First-principles data

crystal  symmetry  case  method  remark  result
trigonal ZrSeS  P3m1  conduction electrons  r2SCAN with spin–orbit coupling  The undoped crystal's own electrons and holes change the coefficient by 10 μV/K or more up to 10¹⁹ per cm³ at 900 K, and the second set's often at heavier doping and lower temperature too. Those values hang on the gap, and on giving electrons and holes the same relaxation time. r2SCAN usually makes a gap too narrow. HSE06 gives these bands a gap of 1.19 eV  Seebeck coefficient at 900 K (doping 1e+18 per cm³) -202 μV/K; Seebeck coefficient at 900 K (doping 1e+19 per cm³) -525 μV/K; Seebeck coefficient at 900 K (doping 1e+20 per cm³) -361 μV/K; Seebeck coefficient at 900 K (doping 1e+21 per cm³) -177 μV/K
AgGeNbO5  C2/c  holes  r2SCAN with spin–orbit coupling  The holes are so heavy that they may hop rather than move in bands, which the calculation assumes  Seebeck coefficient at 900 K (doping 1e+18 per cm³) 828 μV/K; Seebeck coefficient at 900 K (doping 1e+19 per cm³) 630 μV/K; Seebeck coefficient at 900 K (doping 1e+20 per cm³) 431 μV/K; Seebeck coefficient at 900 K (doping 1e+21 per cm³) 231 μV/K
diamond cubic Si  -  hole transport  HSE06 with spin–orbit coupling  -  Seebeck coefficient at 900 K (doping 1e+18 per cm³) 632 μV/K; Seebeck coefficient at 900 K (doping 1e+19 per cm³) 457 μV/K; Seebeck coefficient at 900 K (doping 1e+20 per cm³) 263 μV/K; Seebeck coefficient at 900 K (doping 1e+21 per cm³) 99 μV/K
triclinic MoSb2O6  P-1  conduction electrons  r2SCAN with spin–orbit coupling  -  Seebeck coefficient at 900 K (doping 1e+18 per cm³) -666 μV/K; Seebeck coefficient at 900 K (doping 1e+19 per cm³) -468 μV/K; Seebeck coefficient at 900 K (doping 1e+20 per cm³) -270 μV/K; Seebeck coefficient at 900 K (doping 1e+21 per cm³) -75 μV/K
monoclinic ZrAsO4  Cm  conduction electrons  r2SCAN with spin–orbit coupling  -  Seebeck coefficient at 900 K (doping 1e+18 per cm³) -748 μV/K; Seebeck coefficient at 900 K (doping 1e+19 per cm³) -550 μV/K; Seebeck coefficient at 900 K (doping 1e+20 per cm³) -352 μV/K; Seebeck coefficient at 900 K (doping 1e+21 per cm³) -159 μV/K
NaBN2H6  P21/c  electrons  r2SCAN with spin–orbit coupling  -  Seebeck coefficient at 900 K (doping 1e+18 per cm³) -732 μV/K; Seebeck coefficient at 900 K (doping 1e+19 per cm³) -534 μV/K; Seebeck coefficient at 900 K (doping 1e+20 per cm³) -337 μV/K; Seebeck coefficient at 900 K (doping 1e+21 per cm³) -147 μV/K
Ag2SnTeS2  Cmc21  holes  HSE06 with spin–orbit coupling  -  Seebeck coefficient at 900 K (doping 1e+18 per cm³) 672 μV/K; Seebeck coefficient at 900 K (doping 1e+19 per cm³) 491 μV/K; Seebeck coefficient at 900 K (doping 1e+20 per cm³) 298 μV/K; Seebeck coefficient at 900 K (doping 1e+21 per cm³) 131 μV/K
cubic BaLaMgSbO6  F-43m  conduction electrons  HSE06 with spin–orbit coupling  -  Seebeck coefficient at 900 K (doping 1e+18 per cm³) -657 μV/K; Seebeck coefficient at 900 K (doping 1e+19 per cm³) -460 μV/K; Seebeck coefficient at 900 K (doping 1e+20 per cm³) -265 μV/K; Seebeck coefficient at 900 K (doping 1e+21 per cm³) -90 μV/K
tetragonal Mg2CdZnO4  I-42m  hole transport  HSE06 with spin–orbit coupling  -  Seebeck coefficient at 900 K (doping 1e+18 per cm³) 842 μV/K; Seebeck coefficient at 900 K (doping 1e+19 per cm³) 643 μV/K; Seebeck coefficient at 900 K (doping 1e+20 per cm³) 446 μV/K; Seebeck coefficient at 900 K (doping 1e+21 per cm³) 254 μV/K
C8H5N4NaO4  P-1  holes  HSE06 with spin–orbit coupling  The holes are so heavy that they may hop rather than move in bands, which the calculation assumes  Seebeck coefficient at 900 K (doping 1e+18 per cm³) 799 μV/K; Seebeck coefficient at 900 K (doping 1e+19 per cm³) 600 μV/K; Seebeck coefficient at 900 K (doping 1e+20 per cm³) 401 μV/K; Seebeck coefficient at 900 K (doping 1e+21 per cm³) 194 μV/K
orthorhombic CaTaO2N  Pmc21  conduction electrons  HSE06 with spin–orbit coupling  -  Seebeck coefficient at 900 K (doping 1e+18 per cm³) -689 μV/K; Seebeck coefficient at 900 K (doping 1e+19 per cm³) -492 μV/K; Seebeck coefficient at 900 K (doping 1e+20 per cm³) -306 μV/K; Seebeck coefficient at 900 K (doping 1e+21 per cm³) -155 μV/K
monoclinic SrZrV2O8  C2/m  hole transport  HSE06 with spin–orbit coupling  -  Seebeck coefficient at 900 K (doping 1e+18 per cm³) 780 μV/K; Seebeck coefficient at 900 K (doping 1e+19 per cm³) 581 μV/K; Seebeck coefficient at 900 K (doping 1e+20 per cm³) 384 μV/K; Seebeck coefficient at 900 K (doping 1e+21 per cm³) 194 μV/K
rhombohedral CsNdTe2  R-3m  hole transport  hybrid DFT (HSE06)  -  Seebeck coefficient at 900 K (doping 1e+18 per cm³) 651 μV/K; Seebeck coefficient at 900 K (doping 1e+19 per cm³) 453 μV/K; Seebeck coefficient at 900 K (doping 1e+20 per cm³) 259 μV/K; Seebeck coefficient at 900 K (doping 1e+21 per cm³) 101 μV/K
tetragonal ThCl4  I41/a  conduction electrons  r2SCAN with spin–orbit coupling  The electrons are so heavy that they may hop rather than move in bands, which the calculation assumes  Seebeck coefficient at 900 K (doping 1e+18 per cm³) -913 μV/K; Seebeck coefficient at 900 K (doping 1e+19 per cm³) -715 μV/K; Seebeck coefficient at 900 K (doping 1e+20 per cm³) -516 μV/K; Seebeck coefficient at 900 K (doping 1e+21 per cm³) -318 μV/K
Sr2P2Se6  P21/c  electrons  HSE06 with spin–orbit coupling  -  Seebeck coefficient at 900 K (doping 1e+18 per cm³) -743 μV/K; Seebeck coefficient at 900 K (doping 1e+19 per cm³) -545 μV/K; Seebeck coefficient at 900 K (doping 1e+20 per cm³) -347 μV/K; Seebeck coefficient at 900 K (doping 1e+21 per cm³) -152 μV/K
TbVO4  I41/amd  holes  hybrid DFT (HSE06)  -  Seebeck coefficient at 900 K (doping 1e+18 per cm³) 879 μV/K; Seebeck coefficient at 900 K (doping 1e+19 per cm³) 681 μV/K; Seebeck coefficient at 900 K (doping 1e+20 per cm³) 482 μV/K; Seebeck coefficient at 900 K (doping 1e+21 per cm³) 286 μV/K
monoclinic InNb3O9  P21  conduction electrons  HSE06 with spin–orbit coupling  -  Seebeck coefficient at 900 K (doping 1e+18 per cm³) -676 μV/K; Seebeck coefficient at 900 K (doping 1e+19 per cm³) -479 μV/K; Seebeck coefficient at 900 K (doping 1e+20 per cm³) -285 μV/K; Seebeck coefficient at 900 K (doping 1e+21 per cm³) -120 μV/K
tetragonal Zr2FePdSb2  I-42d  conduction electrons  HSE06 with spin–orbit coupling  -  Seebeck coefficient at 900 K (doping 1e+18 per cm³) -576 μV/K; Seebeck coefficient at 900 K (doping 1e+19 per cm³) -491 μV/K; Seebeck coefficient at 900 K (doping 1e+20 per cm³) -299 μV/K; Seebeck coefficient at 900 K (doping 1e+21 per cm³) -137 μV/K
SmBi2O4I  P4/mmm  electrons  r2SCAN with spin–orbit coupling  -  Seebeck coefficient at 900 K (doping 1e+18 per cm³) -478 μV/K; Seebeck coefficient at 900 K (doping 1e+19 per cm³) -284 μV/K; Seebeck coefficient at 900 K (doping 1e+20 per cm³) -114 μV/K
BaAg2SiSe4  I222  holes  r2SCAN with spin–orbit coupling  The undoped crystal's own electrons and holes change the coefficient by 10 μV/K or more up to 10¹⁸ per cm³ at 900 K, and the second set's often at heavier doping and lower temperature too. Those values hang on the gap, and on giving electrons and holes the same relaxation time. r2SCAN usually makes a gap too narrow. HSE06 gives these bands a gap of 1.23 eV  Seebeck coefficient at 900 K (doping 1e+18 per cm³) 451 μV/K; Seebeck coefficient at 900 K (doping 1e+19 per cm³) 319 μV/K; Seebeck coefficient at 900 K (doping 1e+20 per cm³) 143 μV/K
orthorhombic BaCaZr2O6  Imm2  hole transport  r2SCAN with spin–orbit coupling  -  Seebeck coefficient at 900 K (doping 1e+18 per cm³) 854 μV/K; Seebeck coefficient at 900 K (doping 1e+19 per cm³) 656 μV/K; Seebeck coefficient at 900 K (doping 1e+20 per cm³) 458 μV/K; Seebeck coefficient at 900 K (doping 1e+21 per cm³) 262 μV/K
stannite Ag2CdGeSe4  I-42m  conduction electrons  HSE06 with spin–orbit coupling  -  Seebeck coefficient at 900 K (doping 1e+18 per cm³) -356 μV/K; Seebeck coefficient at 900 K (doping 1e+19 per cm³) -181 μV/K; Seebeck coefficient at 900 K (doping 1e+20 per cm³) -70 μV/K
monoclinic InMoO4F  C2/m  hole transport  r2SCAN with spin–orbit coupling  The holes are so heavy that they may hop rather than move in bands, which the calculation assumes  Seebeck coefficient at 900 K (doping 1e+18 per cm³) 847 μV/K; Seebeck coefficient at 900 K (doping 1e+19 per cm³) 649 μV/K; Seebeck coefficient at 900 K (doping 1e+20 per cm³) 450 μV/K; Seebeck coefficient at 900 K (doping 1e+21 per cm³) 252 μV/K
triclinic RbSbS2  P-1  hole transport  HSE06 with spin–orbit coupling  -  Seebeck coefficient at 900 K (doping 1e+18 per cm³) 807 μV/K; Seebeck coefficient at 900 K (doping 1e+19 per cm³) 609 μV/K; Seebeck coefficient at 900 K (doping 1e+20 per cm³) 411 μV/K; Seebeck coefficient at 900 K (doping 1e+21 per cm³) 216 μV/K
tetragonal K2HgO2  I4/mmm  hole transport  HSE06 with spin–orbit coupling  -  Seebeck coefficient at 900 K (doping 1e+18 per cm³) 839 μV/K; Seebeck coefficient at 900 K (doping 1e+19 per cm³) 640 μV/K; Seebeck coefficient at 900 K (doping 1e+20 per cm³) 442 μV/K; Seebeck coefficient at 900 K (doping 1e+21 per cm³) 248 μV/K
orthorhombic K2CuNbSe4  Fddd  conduction electrons  r2SCAN with spin–orbit coupling  -  Seebeck coefficient at 900 K (doping 1e+18 per cm³) -731 μV/K; Seebeck coefficient at 900 K (doping 1e+19 per cm³) -533 μV/K; Seebeck coefficient at 900 K (doping 1e+20 per cm³) -335 μV/K; Seebeck coefficient at 900 K (doping 1e+21 per cm³) -144 μV/K
orthorhombic CuInTiS4  Imma  hole transport  HSE06 with spin–orbit coupling  -  Seebeck coefficient at 900 K (doping 1e+18 per cm³) 52 μV/K; Seebeck coefficient at 900 K (doping 1e+19 per cm³) 402 μV/K; Seebeck coefficient at 900 K (doping 1e+20 per cm³) 324 μV/K; Seebeck coefficient at 900 K (doping 1e+21 per cm³) 163 μV/K
tetragonal Ag4HfTe4  I-42m  conduction electrons  r2SCAN with spin–orbit coupling  -  Seebeck coefficient at 900 K (doping 1e+18 per cm³) -725 μV/K; Seebeck coefficient at 900 K (doping 1e+19 per cm³) -527 μV/K; Seebeck coefficient at 900 K (doping 1e+20 per cm³) -330 μV/K; Seebeck coefficient at 900 K (doping 1e+21 per cm³) -143 μV/K
rhombohedral CsCa(NO2)3  R3  hole transport  r2SCAN with spin–orbit coupling  The holes are so heavy that they may hop rather than move in bands, which the calculation assumes  Seebeck coefficient at 900 K (doping 1e+18 per cm³) 862 μV/K; Seebeck coefficient at 900 K (doping 1e+19 per cm³) 664 μV/K; Seebeck coefficient at 900 K (doping 1e+20 per cm³) 465 μV/K; Seebeck coefficient at 900 K (doping 1e+21 per cm³) 266 μV/K
monoclinic Au2TeS  Cm  hole transport  HSE06 with spin–orbit coupling  -  Seebeck coefficient at 900 K (doping 1e+18 per cm³) -30 μV/K; Seebeck coefficient at 900 K (doping 1e+19 per cm³) -24 μV/K; Seebeck coefficient at 900 K (doping 1e+20 per cm³) 43 μV/K; Seebeck coefficient at 900 K (doping 1e+21 per cm³) 85 μV/K
rhombohedral NaBa3TaO6  R-3c  conduction electrons  r2SCAN with spin–orbit coupling  -  Seebeck coefficient at 900 K (doping 1e+18 per cm³) -718 μV/K; Seebeck coefficient at 900 K (doping 1e+19 per cm³) -520 μV/K; Seebeck coefficient at 900 K (doping 1e+20 per cm³) -322 μV/K; Seebeck coefficient at 900 K (doping 1e+21 per cm³) -125 μV/K
monoclinic Bi3In5S12  C2/m  hole transport  r2SCAN with spin–orbit coupling  -  Seebeck coefficient at 900 K (doping 1e+18 per cm³) 725 μV/K; Seebeck coefficient at 900 K (doping 1e+19 per cm³) 534 μV/K; Seebeck coefficient at 900 K (doping 1e+20 per cm³) 336 μV/K; Seebeck coefficient at 900 K (doping 1e+21 per cm³) 146 μV/K